DFT results

Task: estimate the PBEsol ΔSCF on r²SCAN+rVV10 geometries result for a surface Hf atom (bonded to 6 O, and to O of the adsorbate; 1.6 Å below the adsorbate-free surface's top heavy atom; one of 2 alike) beside the adsorbed product of the step O-Hf(OMe)3* + H2O → O-Hf(OH)(OMe)2* + MeOH (earlier: Hf(OMe)4 monomer binds at O-H and loses OMe as MeOH) on hydroxylated monoclinic HfO2(-111), with 2.3 terminal OH and 2.3 bridging OH per nm² (coverage 0.76 per nm²) (remark: its lab check passed, but had no case like this; the product may have lower forms; less sure for a transition metal in a compound).
Answer: Hf 4f7/2 core-level shift with respect to the substrate line 0.16 eV

Q: What does PBEsol ΔSCF on r²SCAN+rVV10 geometries give for a Hf atom (in C12H30HfN3; bonded to 3 N, and to 2 O of the surface) of the adsorbed product of the step O-H* + Hf(NEt2)4 → O-Hf(NEt2)3* + HNEt2 on α-cristobalite SiO2(101) with 4.9 single silanols per nm² (coverage 0.61 per nm²) (remark: not checked against measurements; the product may have lower forms; less sure for a transition metal in a compound)?
A: The core-level Hf 4f7/2 binding-energy shift (relative to Hf bonded to 4 N in gaseous Hf(NEt2)4) is 0.78 eV.

Task: estimate the PBEsol ΔSCF on r²SCAN+rVV10 geometries result for a Hf atom (bonded to 4 N, and to 2 O of the surface) of intact adsorbed Hf(NEtMe)4 on clean (-111) face of ZrO2 in the monoclinic phase (coverage 0.75 per nm²) (remark: not checked against measurements; less sure for a transition metal in a compound).
Answer: Hf 4f7/2 BE shift (ref. Hf bound to 4 N in gaseous TEMAH) 0.32 eV